* dhcp palladium (space group P6_3/mmc), (10-10) facet, thickness t = 9.5 Å: GGA-PBE (remark: doubtful: it includes the strain energy of another functional's geometry) surface energy 1.41 J/m2 [expt.: Pd (fcc, Fm-3m): mean surface energy 2.1 J/m²]
* rock-salt TaC (space group Fm-3m), (110) surface, 11.1 Å film: LDA (remark: doubtful: it includes the strain energy of another functional's geometry) surface energy 3.79 J/m2 [expt.: TaC (phase not stated): mean surface energy 1.29 J/m² (1373 K)]
* LiAg (space group I41/amd), (001) surface, 9.1 Å film: PET-MAD-S 1.6 (machine-learned potential) surface energy 0.72 J/m2
* monoclinic InPb (space group C2/m), (010) facet, thickness t = 3.4 Å: GGA-PBEsol surface energy 0.50 J/m2